Calculated properties

With SevenNet-l3i5 (machine-learned potential), we obtain for a neutral silicon-site vacancy (V_Si) in β-trisilicon tetranitride (P6_3/m) (in the silicon-rich limit, using a cell of 28 atoms) an E_f of 10.94 eV.
Calculations on a neutral molybdenum-site vacancy (V_Mo) (site 1 of 2) in Mo3S8Ti (P-6m2) (36 atoms per supercell, pure elements as reference) with PET-OMAD-S (machine-learned potential) (remark: doubtful: it includes the strain energy of another functional's geometry) yield an E_f of 6.49 eV.
Calculations on a neutral magnesium-on-silver antisite (Mg_Ag) in beta-AgMgSb (24 atoms per supercell, pure elements as reference) with WC (remark: doubtful: it includes the strain energy of another functional's geometry) yield an E_f of -0.61 eV.
With WC, we obtain for a neutral selenium-site vacancy (V_Se) in KPt2Se3 (R-3m) (24 atoms per supercell, pure elements as reference) (remark: doubtful: it includes the strain energy of another functional's geometry) an E_f of 2.67 eV.
Calculations on the neutral zinc self-interstitial (Zn_i) in wurtzite zinc telluride (P6_3mc) (in the zinc-rich limit, using a cell of 36 atoms) with MACE-MPA-0 (machine-learned potential) yield an E_f of 1.25 eV.
With PET-OMat-S+D3(BJ) (machine-learned potential), we obtain for a neutral S interstitial in Zn3SSe2 (P3m1) (24-atom cell, from the pure elements) an E_f of 1.82 eV.
Calculations on the neutral vacancy (V_Si) in diamond cubic elemental silicon (Fd-3m) (54 atoms per supercell, pure elements as reference) with PBE (remark: doubtful) yield an E_f of 3.10 eV. Measurements on Si (Fd-3m) find a vacancy formation energy of 4 eV (single crystal, approximate value, deduced from VH4 complex concentration, quenching of hydrogen-doped samples).
Calculations on a neutral Cu interstitial in spinel ZnIn2O4 (Fd-3m) (28-atom cell, from the pure elements) with PBE yield an E_f of 2.64 eV.
With PET-OMat-S (machine-learned potential), we obtain for a neutral strontium-on-barium antisite (Sr_Ba) (site 1 of 2) in Ba2O9SrTi3 (Amm2) (30 atoms per supercell, pure elements as reference) an E_f of -0.25 eV.
With r2SCAN, we obtain for a neutral nickel-on-cobalt antisite (Ni_Co) in CoNi3 (Cmmm) (in the cobalt-rich limit, using a cell of 32 atoms) an E_f of -0.01 eV.
With r2SCAN, we obtain for a neutral selenium-on-platinum antisite (Se_Pt) (next to 3 S and 3 Se) in Pt3S2Se4 (P-3m1) (36 atoms per supercell, pure elements as reference) (remark: doubtful: it includes the strain energy of another functional's geometry) an E_f of 2.40 eV.
With PBEsol, we obtain for a neutral Si-on-Ni antisite (site 2 of 3) in PtNi3Si4 (Pm) (32-atom cell, from the pure elements) an E_f of 2.66 eV.